Computed values

homogeneous gas reaction in which CuCl and Al(C₂H₅)₃ swap ligands to yield Cu(C₂H₅) and Al(C₂H₅)₂Cl; ωB97X-D3(BJ); length of the newly formed Cu–C bond in the first product: 1.92 Å; first-product Mayer bond order for the newly created Cu–C bond: 1.09; Hirshfeld atomic charge of copper in product 1: 0.26 e; distance between the newly bonded Al and Cl atoms in the second product: 2.11 Å; MBO(Al–Cl) for the new bond in the second product: 1.14; Hirshfeld charge of the aluminum atom in the second product: 0.56 e
the sublimation 1/2 Ga2(C2H7N2)2H4(s) → GaC2H9N2(g) (C2H7N2 has SMILES CN(C)[NH-]), molecular crystal, space group Cc, 2 formula units per primitive cell; r2SCAN-D4//rev-vdW-DF2 (remark: the same calculation in rev-vdW-DF2 missed its lab check on differences between like compounds); sublimation energy at 0 K without ZPE: 148.5 kJ mol⁻¹; Δ_subH at 298 K: 141.1 kJ mol⁻¹
amorphous InGaZnO_x (In/Ga/Zn molar ratio 2/1/1), In atom (bonded to 5 O; 3.63 Å from the defect) at interstitial H (charge -1; as a hydroxyl; nearest metals Zn at 2.5 Å, Zn at 2.6 Å, Ga at 2.7 Å, In at 2.8 Å and Ga at 3.0 Å); LAK on r2SCAN geometries (remark: such values missed their lab check, which had only other elements; a learned potential made the glass; the structure isn't a minimum in HSE06; metals trap two of the electrons, and in HSE06 such forms are almost never as stable as charge +1; includes a lasting rearrangement of the glass; the sign means little, as η is near 1); ¹¹⁵In nuclear quadrupole coupling constant (C_Q): 167 MHz
wurtzite AlN with Sc on 50% of the cation sites, (0001) film at +2% biaxial strain, one quasi-random Al24Sc24N48 cell, uniform polarization reversal through the layered hexagonal structure; DFT (r2SCAN) (remark: the same calculation in r2SCAN+rVV10 missed its lab check; real films switch at far lower fields); intrinsic coercive field from the maximum slope of the switching path, forward: 5.1 MV/cm; backward-switching intrinsic Ec, from the steepest gradient of the energy–polarization path: 4.8 MV/cm